Computed values

trigonal HgInSeCl in P3m1, #156 by r2SCAN+rVV10 => average net Bader charge per Hg atom 0.04 e, average net Bader charge per In atom 1.26 e, average net Bader charge per Se atom -0.72 e, average net Bader charge per Cl atom -0.57 e
orthorhombic Ti6Fe5Ge in Immm, #71 by r2SCAN => average net Bader charge per Ti atom 1.20 e, average net Bader charge per Fe atom -1.16 e, average net Bader charge per Ge atom -1.43 e